Zr2Sc3MgN6 (C2/m) by DFT-r2SCAN -> elastic stiffness C44 154 GPa, elastic stiffness C55 167 GPa, elastic stiffness C66 175 GPa, elastic stiffness C15 -7.9 GPa, elastic stiffness C25 3.4 GPa, elastic stiffness C35 3.2 GPa
SrSO4 (I41/a) by DFT-r2SCAN -> elastic stiffness C16 -23.1 GPa
Sc6As5Se (C2/m) by DFT-r2SCAN -> elastic stiffness C44 74.8 GPa, elastic stiffness C55 74.3 GPa, elastic stiffness C66 63.1 GPa, elastic stiffness C15 -15.8 GPa, elastic stiffness C25 16.5 GPa, elastic stiffness C35 0.1 GPa
SnBaS2 (P21/c) by r²SCAN+rVV10 -> elastic stiffness C46 -3.3 GPa